Simulation summary

Calculations on Ge13Si18P [No. 6] with r2SCAN yield a states at the Fermi level of 0.092 per eV per atom.
With r2SCAN, we obtain for Zn2CuCa3 [No. 62] a states at the Fermi level of 0.65 per eV per atom.
Calculations on Zn2Au3Mg2 [No. 65] with r2SCAN yield a states at the Fermi level of 0.25 per eV per atom.
Calculations on Pu2NiTlS4 [No. 63] with r2SCAN yield a states at the Fermi level of 0.34 per eV per atom.
Calculations on PtPdV2 [No. 65] with r2SCAN yield a states at the Fermi level of 0.91 per eV per atom.
Calculations on Zn8Au5Pt [No. 82] with r2SCAN yield a states at the Fermi level of 0.29 per eV per atom.
Calculations on Sn2AlHf5 [No. 140] with r2SCAN yield a states at the Fermi level of 0.83 per eV per atom.
With r2SCAN, we obtain for Bi2Pd4Ca3As2 [No. 164] a states at the Fermi level of 0.26 per eV per atom.
Calculations on Pd3ScO6 [Cmmm] with r2SCAN yield a states at the Fermi level of 0.26 per eV per atom.
With r2SCAN, we obtain for La8IrGa3 [P63mc] a states at the Fermi level of 0.53 per eV per atom.
With r2SCAN, we obtain for Al4Mo2Y [No. 139] a states at the Fermi level of 0.45 per eV per atom.
Calculations on AuV12Si3 [No. 47] with r2SCAN yield a states at the Fermi level of 1.15 per eV per atom.
With r2SCAN+rVV10, we obtain for Li2SbBr6 [Pnnm] a states at the Fermi level of 0.19 per eV per atom.
With r2SCAN, we obtain for PtNi4Fe3 [No. 51] a states at the Fermi level of 0.52 per eV per atom.
Calculations on CrNbP [No. 189] with r2SCAN yield a states at the Fermi level of 0.52 per eV per atom.
With r2SCAN, we obtain for Pt3Co2La8 [No. 12] a states at the Fermi level of 0.78 per eV per atom.